First-principles data

## Sr/SiGe(110) interface
r2SCAN with HSE06 band edges results
n-type barrier height: 0.67 eV
p-type barrier height: 0.36 eV

## Cu(001)/Al$_2$O$_3$(01$\bar{1}$2) (corundum structure) interface
r2SCAN+rVV10 results
equilibrium interface separation d$_{eq}$: 2.03 angstrom